Q: What does B3LYP-D4/C-PCM with 12 explicit outer waters give for aqueous [Ru(C2H4NO2)(OH)3(H2O)] (octahedral, triplet, ligand bound by 1 amine N and 1 carboxyl O; ligand, in any protonation state: glycinate)?
A: The mean coordination bond length ⟨Ru–O(carboxyl)⟩ is 2.040 Å, the mean coordination bond length ⟨Ru–N(amine)⟩ is 2.068 Å, the d_avg(Ru–OH) is 1.952 Å, the mean bond length ⟨Ru–Ow⟩ is 2.095 Å, the count of donated hydrogen bonds to outer-sphere water is 5 and the number of HOH···solute hydrogen bonds from the outer waters is 5.

Task: estimate the B3LYP-D4/C-PCM with 12 explicit outer waters result for the aqueous [RuO₂(C₂O₄)(H₂O)] complex (trigonal bipyramidal, triplet, ligand bound by 2 carboxyl O; ligand, in any protonation state: oxalate).
Answer: mean coordination bond length ⟨Ru–O(carboxyl)⟩ 1.990 Å, mean Ru–O(oxido) bond length 1.700 Å, mean bond length ⟨Ru–Ow⟩ 2.031 Å, count of donated hydrogen bonds to outer-sphere water 2 and number of HOH···solute hydrogen bonds from the outer waters 2